Calculated properties

Within r²SCAN, InMgRh₄Sc₂ (space group No. 123) is found to have a plasma frequency ωp of 4.3 eV, a root-mean-square Fermi velocity of 0.60 ×10⁶ m/s, a ħω_ln of 18 meV, a λ-weighted rms phonon frequency √⟨ω²⟩ of 21 meV, an Eliashberg function moment 2∫ω α²F(ω) dω of 55 meV² and an energy below which phonons contribute 50% of the EPC constant λ of 17 meV.
P-type conduction in Al₂Ru (space group No. 139) was studied in r²SCAN with spin–orbit coupling (remark: The undoped crystal's own electrons and holes change the coefficient by 10 μV/K or more up to 10¹⁹ per cm³ at 300 K, up to 10²⁰ at 600 K and up to 10²⁰ at 900 K, and the second set's often at heavier doping and lower temperature too. Those values hang on the overlap, and on giving electrons and holes the same relaxation time. HSE06 gives these bands a gap of 0.45 eV), where its Seebeck coefficient at 600 K and a carrier concentration of 1e+18 cm⁻³ equals 52 uV/K, its Seebeck coefficient at 600 K and a carrier concentration of 1e+19 cm⁻³ equals 57 uV/K, its Seebeck coefficient at 600 K and a carrier concentration of 1e+20 cm⁻³ equals 90 uV/K and its Seebeck coefficient at 600 K and a carrier concentration of 1e+21 cm⁻³ equals 75 uV/K.